Computed values

According to r2SCAN+rVV10, a neutral P atom on N's site in AlN(0001) under H coverage (H on three top atoms in four, 1.00 nm² cell) has a mean length of the P atom's bonds to the host (in the fourth atomic layer) of 2.29 Å and a mean length of the P atom's bonds to the host (in the sixth atomic layer) of 2.18 Å.